Q: What does r2SCAN give for Ti4CoN2 [Cmcm]?
A: The 11 component of the elastic stiffness tensor in Voigt notation is 416 GPa, the 12 component of the elastic stiffness tensor in Voigt notation is 134 GPa, the 13 component of the elastic stiffness tensor in Voigt notation is 103 GPa, the 22 component of the elastic stiffness tensor in Voigt notation is 382 GPa, the 23 component of the elastic stiffness tensor in Voigt notation is 133 GPa and the 33 component of the elastic stiffness tensor in Voigt notation is 397 GPa.

Task: estimate the r2SCAN+rVV10 result for Bi3Te2Se [P-3m1].
Answer: 11 component of the elastic stiffness tensor in Voigt notation 75.8 GPa, 12 component of the elastic stiffness tensor in Voigt notation 21.2 GPa, 13 component of the elastic stiffness tensor in Voigt notation 22.0 GPa, 33 component of the elastic stiffness tensor in Voigt notation 33.5 GPa, 44 component of the elastic stiffness tensor in Voigt notation 20.5 GPa and 14 component of the elastic stiffness tensor in Voigt notation 11.4 GPa